Within r2SCAN meta-GGA, ZnHg7Se2Te4S2 (P1) (remark: doubtful: it includes the strain energy of another functional's geometry) is found to have an energy of mixing from Zn4SeTe2S and Hg4SeTe2S in the Cm structure of 1.806 meV/atom.